[WC] rhombohedral ScAlO3 [R-3] (remark: doubtful): orientationally averaged effective hole mass (harmonic average) = 2.086 m₀
[rigid-ion Morse (force field)] Mg3Zn2O5 [R-3m], at 2 GPa: V/N = 9.2 Å3/atom